Simulation summary

| Formula | Symmetry | Case | Functional | Remark | Result |
|---|---|---|---|---|---|
| Si-I | - | O at a substitutional site, most favourable atomic arrangement for each defect charge | HSE06 | - | relaxation volume (charge +1, Fermi level at the valence band top) -4.6 Å³; relaxation volume (charge +1, Fermi level at the conduction band bottom) -7.4 Å³; slope of the formation energy with tensile biaxial strain in the (001) plane (charge +1, Fermi level at the valence band top, minimum over orientations) -18 meV/%; slope of the formation energy with tensile biaxial strain in the (001) plane (charge +1, Fermi level at the valence band top, maximum over orientations) 141 meV/%; slope of the formation energy with tensile strain under uniaxial stress along [110] (charge +1, Fermi level at the valence band top, minimum over orientations) -14 meV/%; slope of the formation energy with tensile strain under uniaxial stress along [110] (charge +1, Fermi level at the valence band top, maximum over orientations) 127 meV/% |
| gas-phase dissociative ionization e⁻ + NC4H8 → C4H7N (SMILES C1=NCCC1) + H⁺ + 2 e⁻ | - | parent molecule: the neutral radical of the pyrrolidino ligand | CCSD(T)//ωB97X-D3(BJ) | not checked against measurements | thermochemical threshold energy at 0 K 14.82 eV |
| densified amorphous SiO2 | - | reaction Si-O + HF → Si-F + H-O of one molecule with one Si-O bond, at one 1.63 Å bond picked as typical, with the attacked Si bonded to 4 O, and the leaving O to 2 Si at an angle of 131° to the bond, in the product | r2SCAN+rVV10 | the glass is a bond-switching model | Bader charge of the attacked Si 3.28 e; Bader charge of the leaving O -1.49 e; Bader charge of the molecule's F -0.85 e; Bader charge of the transferred H 0.68 e |
| hydroxylated m-HfO2(-111) (2.3 terminal OH nm⁻², 2.3 bridging OH nm⁻²) | - | reaction O-Hf(NEtMe)3* + H2O → O-Hf(NEtMe)2(OH)* + HNEtMe (co-reactant's ligand exchange; following O-H* + Hf(NEtMe)4 → O-Hf(NEtMe)3* + HNEtMe; the grafted Hf is bonded to two O of the surface), surface supercell of 1.31 nm² | r2SCAN+rVV10 | not checked against measurements | adsorption energy before reaction (negative if bound) -1.34 eV; reaction energy (from the separated reactants to the separated products) -0.72 eV; reaction energy (from the separated reactants to the separated products, at the best site found) -0.92 eV; reaction energy (from the separated reactants to the adsorbed products, before desorption) -0.82 eV; desorption energy of the gaseous product 0.09 eV |
| ZnInGaO4 | R3m | Mn in an interstitial position | DD-RSH-CAM | a lower state may be missing; the guest may have taken a host atom's site; this method missed its lab check on levels | zero phonon line (electron capture at charge +3) 2.29 eV; relaxation energy (electron capture at charge +3) 1.63 eV |
| α-Al2O3 | R-3c | C on O's site next to interstitial H, charge +1, C1 symmetry | r²SCAN | - | bond length C-H (at the defect) 1.076 Å; net spin moment 0 μB |
| Cu(111) (clean surface) | - | reaction Ru(chd)(CO)3 → RuC8H7O2* + H* + CO* (in which further bonds part too; Ru(chd)(CO)3 = tricarbonyl(1,3-cyclohexadiene)ruthenium), supercell area 0.88 nm², p_gas = 10 Pa | transition-state theory on optB88-vdW//r2SCAN+rVV10 | r2SCAN+rVV10 missed its lab check on sticking probabilities; a lower, reacted state exists; with estimated vibrations | Arrhenius activation energy of the reaction from the adsorbed state (250 °C) 1.27 eV; log10 of the rate constant of the reaction from the adsorbed state in s⁻¹ (250 °C) 2.2; log10 of the reaction probability per collision (250 °C) -10.3 |
| Co(0001) (clean surface) | - | reaction AlMe2(OiPr) → C5H12AlO* + H* (by C-H scission; AlMe2(OiPr) = isopropoxodimethylaluminium), supercell area of 0.84 nm² | RPBE//r2SCAN+rVV10 | r2SCAN+rVV10 missed its lab check on barriers | activation barrier (from the adsorbed state) 0.53 eV; transition-state energy (relative to the separated reactants) 0.50 eV |
| 4H-SiC | P6_3mc | Mn-on-Si substitution, at the k site of Si, total magnetic moment 3 μ_B for q = 0 and 4 μ_B for q = -1 | r²SCAN | - | mass-weighted displacement ΔQ between the charge states (0/-1) 0.71 amu^½ Å; largest displacement of an atom between the charge states (0/-1) 0.09 Å |
| Si-Si scission by HF(aq) (Si model cluster: Si(SiH3)2(OH)-SiH3) | - | 2 additional explicit water molecules, 1 M etchant, associative mechanism | ωB97M-V/C-PCM//B3LYP-D4 | this method missed its lab check; the change with temperature is unreliable | log10 of the Eyring rate per bond in s⁻¹ (80 °C, 1 mol/L of etchant) -6.5 |
| Ge (Fd-3m) with P on 0.463% of the Ge sites (2.0×10²⁰ cm⁻³) | - | periodic array of neutral dopants, at the undoped r2SCAN lattice, no spin-orbit coupling, conduction band edge taken at L | LAK on r2SCAN geometries | not checked against measurements | shift of the valence band edge on doping (aligned at the host's cores) -0.021 eV; spectral weight kept by the valence band edge 99 %; share of the valence band edge on P 0.3 %; shift of the conduction band edge on doping (aligned at the host's cores) -0.040 eV; spectral weight kept by the conduction band edge 97 %; share of the conduction band edge on P 1.3 % |
| gas-phase electron–ZrCl2(OH) collision process yielding the ZrCl(OH)⁺ fragment ion, a neutral Cl atom and 2 free electrons | - | - | PBE0-D3(BJ)//ωB97X-D3(BJ) | not checked against measurements | thermochemical threshold energy at 0 K 11.99 eV |